{"formula": "triclinic Y6PdBr10", "sg": "P-1, No. 2", "case": "holes in the valence band", "xc": "r2SCAN + spin-orbit coupling", "remark": "The undoped crystal's own electrons and holes change the coefficient by 10 μV/K or more up to 10¹⁹ per cm³ at 600 K and up to 10²⁰ at 900 K, and the second set's often at heavier doping and lower temperature too. Those values, of which some even have their sign reversed, hang on the gap, and on giving electrons and holes the same relaxation time. r2SCAN usually makes a gap too narrow. HSE06 gives these bands a gap of 0.72 eV", "thermopower at 300 K for a doping level of 1e+18 cm⁻³ [μV K⁻¹]": 569, "thermopower at 300 K for a doping level of 1e+19 cm⁻³ [μV K⁻¹]": 372, "thermopower at 300 K for a doping level of 1e+20 cm⁻³ [μV K⁻¹]": 187, "thermopower at 300 K for a doping level of 1e+21 cm⁻³ [μV K⁻¹]": 43}
{"formula": "tetragonal Rb3PdF5", "sg": "P4/mbm, No. 127", "case": "conduction-band electrons", "xc": "HSE06 + spin-orbit coupling", "remark": "The electrons are so heavy that they may hop rather than move in bands, which the calculation assumes", "thermopower at 300 K for a doping level of 1e+18 cm⁻³ [μV K⁻¹]": -796, "thermopower at 300 K for a doping level of 1e+19 cm⁻³ [μV K⁻¹]": -598, "thermopower at 300 K for a doping level of 1e+20 cm⁻³ [μV K⁻¹]": -399, "thermopower at 300 K for a doping level of 1e+21 cm⁻³ [μV K⁻¹]": -194}
{"formula": "tetragonal LaZnSbO", "sg": "P4/nmm, No. 129", "case": "holes in the valence band", "xc": "HSE06 + spin-orbit coupling", "thermopower at 300 K for a doping level of 1e+18 cm⁻³ [μV K⁻¹]": 395, "thermopower at 300 K for a doping level of 1e+19 cm⁻³ [μV K⁻¹]": 210, "thermopower at 300 K for a doping level of 1e+20 cm⁻³ [μV K⁻¹]": 89, "thermopower at 300 K for a doping level of 1e+21 cm⁻³ [μV K⁻¹]": 36}
{"formula": "orthorhombic ZrRhP", "sg": "Pnma, No. 62", "case": "holes in the valence band", "xc": "HSE06 + spin-orbit coupling", "thermopower at 300 K for a doping level of 1e+18 cm⁻³ [μV K⁻¹]": 18, "thermopower at 300 K for a doping level of 1e+19 cm⁻³ [μV K⁻¹]": 23, "thermopower at 300 K for a doping level of 1e+20 cm⁻³ [μV K⁻¹]": 54, "thermopower at 300 K for a doping level of 1e+21 cm⁻³ [μV K⁻¹]": 54}
{"formula": "tetragonal TlSe", "sg": "I4/mcm, No. 140", "case": "conduction-band electrons", "xc": "r2SCAN + spin-orbit coupling", "remark": "The undoped crystal's own electrons and holes change the coefficient by 10 μV/K or more up to 10¹⁸ per cm³ at 300 K, up to 10¹⁹ at 600 K and up to 10²⁰ at 900 K, and the second set's often at heavier doping and lower temperature too. Those values hang on the gap, and on giving electrons and holes the same relaxation time. r2SCAN usually makes a gap too narrow. HSE06 gives these bands a gap of 0.44 eV", "thermopower at 300 K for a doping level of 1e+18 cm⁻³ [μV K⁻¹]": -274, "thermopower at 300 K for a doping level of 1e+19 cm⁻³ [μV K⁻¹]": -231, "thermopower at 300 K for a doping level of 1e+20 cm⁻³ [μV K⁻¹]": -84, "thermopower at 300 K for a doping level of 1e+21 cm⁻³ [μV K⁻¹]": -40}
{"formula": "tetragonal K2PdCl4", "sg": "P4/mmm, No. 123", "case": "conduction-band electrons", "xc": "r2SCAN + spin-orbit coupling", "thermopower at 300 K for a doping level of 1e+18 cm⁻³ [μV K⁻¹]": -560, "thermopower at 300 K for a doping level of 1e+19 cm⁻³ [μV K⁻¹]": -363, "thermopower at 300 K for a doping level of 1e+20 cm⁻³ [μV K⁻¹]": -179, "thermopower at 300 K for a doping level of 1e+21 cm⁻³ [μV K⁻¹]": -54}
{"formula": "monoclinic SrNb2O6", "case": "conduction-band electrons", "xc": "HSE06 + spin-orbit coupling", "thermopower at 300 K for a doping level of 1e+18 cm⁻³ [μV K⁻¹]": -622, "thermopower at 300 K for a doping level of 1e+19 cm⁻³ [μV K⁻¹]": -424, "thermopower at 300 K for a doping level of 1e+20 cm⁻³ [μV K⁻¹]": -232, "thermopower at 300 K for a doping level of 1e+21 cm⁻³ [μV K⁻¹]": -80}
{"formula": "triclinic RbSb2(PO4)(SO4)2", "sg": "P-1, No. 2", "case": "conduction-band electrons", "xc": "HSE06 + spin-orbit coupling", "thermopower at 300 K for a doping level of 1e+18 cm⁻³ [μV K⁻¹]": -598, "thermopower at 300 K for a doping level of 1e+19 cm⁻³ [μV K⁻¹]": -400, "thermopower at 300 K for a doping level of 1e+20 cm⁻³ [μV K⁻¹]": -206, "thermopower at 300 K for a doping level of 1e+21 cm⁻³ [μV K⁻¹]": -58}